DFT results

r2SCAN + spin-orbit coupling gives ZrNiSi in Pnma (remark: The undoped crystal's own electrons and holes change the coefficient by 10 μV/K or more up to 10²¹ per cm³ at 300 K, up to 10²¹ at 600 K and up to 10²¹ at 900 K, and the second set's often at heavier doping and lower temperature too. Those values, of which some even have their sign reversed, hang on the overlap, and on giving electrons and holes the same relaxation time. HSE06 gives these bands no gap) a undoped Seebeck coefficient (c, 300 K) of -80 μV/K, a undoped Seebeck coefficient (c, 600 K) of -109 μV/K and a undoped Seebeck coefficient (c, 900 K) of -109 μV/K.